First-principles data

| Formula | Space group | Method | Result |
|---|---|---|---|
| CdNa$_{2}$SiS$_{4}$ | I$\bar{4}$2m | TASK | hole effective mass m$_{h}$* harmonically averaged over directions 1.349 m0 |
| Sn$_{3}$Zn$_{4}$GeN$_{8}$ | P1 | GGA-PBEsol | hole effective mass m$_{h}$* harmonically averaged over directions 0.215 m0; ZnGeN$_{2}$–ZnSnN$_{2}$ mixing energy (Pna21 endmembers as reference) 9.104 meV per atom |